Simulation summary

crystal, case, functional, remark, result
"Ge(110), with one H on each top Ge atom", "etch step (*Ge)(*GeH)2Ge• + XeF2(g) → (*Ge)(*GeH)2GeF + XeF(g) (the dangling bond taking F from XeF2), 1.36 nm² cell", RPBE//r2SCAN+rVV10, not checked against measurements; other bonds change too, ΔE_rxn with reactants and products at infinite separation -2.04 eV; ΔE (separated reactants → adsorbed products) -4.12 eV; energy required to desorb the volatile reaction product 2.08 eV
"HfSi(210) surface reaction CH₂OH* → CHOH* + H* (Si-terminated slab, cell edges b < c < a)", -, rev-vdW-DF2, not checked against measurements, reaction energy with each species adsorbed separately -0.05 eV
dissociation of adsorbed Ir(MeCp)(cyclo[CH₂CH₂CHCHCH₂CHCHCH]) into adsorbed Ir(MeCp) and adsorbed cyclo[CH₂CH₂CHCHCH₂CHCHCH] on iridium(100), -, rev-vdW-DF2, "this method puts whole depositions too far uphill; an adsorbate's ring lies on the surface, and has nearly left its metal; close to its periodic image, so may depend on the cell's size", reaction energy with each species adsorbed separately -0.85 eV
reaction SiHN(C(CH₃)(NCH₃))(CH₃)* → Me-amd* + SiH* on Ni/Si-terminated NiSi(010) (axes b < a < c), "Me-amd: N,N'-dimethylacetamidinate", RPBE//rev-vdW-DF2, not checked against measurements, reaction energy with each species adsorbed separately -0.96 eV
O₂* dissociation to 2 O* on Rh(211) pre-covered with 7.5 O atoms/nm², lateral cell area: 1.07 nm², r2SCAN+rVV10//rev-vdW-DF2, not checked against measurements; an adsorbed state may be short-lived; the slab's lower magnetic state isn't used, reaction energy with each species adsorbed separately -1.54 eV
reaction Zr(N(CH3)2)4* + H* → Zr(N(CH3)2)3* + HN(CH3)2* on Al-terminated D023-ZrAl3(110), -, r2SCAN+rVV10//rev-vdW-DF2, this method puts whole depositions too far uphill, reaction energy with each species adsorbed separately -0.53 eV
reaction Me-amd* → CH3NC(CH3)NCH2* + H* on Ru(10-15) precovered with 17.7 Si per nm², "1.35 nm² cell, Me-amd: N,N'-dimethylacetamidinate", optB88-vdW//rev-vdW-DF2, not checked against measurements; the surface itself rearranges; the layer rearranges into a lower form than its reference; an adsorbed state may be short-lived; the layer is metastable, reaction energy with each species adsorbed separately -0.48 eV
(2×1) Si(100) with one fluorine atom chemisorbed on each atom of the surface dimers, "etch step (*Si)2SnF2 → the surface without it + SnF2(g) (SnF2 leaving; once the site has reacted with 1 F2; Sn in place of the reacting Si atom), 1.18 nm² slab model", RPBE//r2SCAN+rVV10, not checked against measurements; the product is barely a minimum, "reaction energy to the adsorbed final state, before desorption 0.52 eV"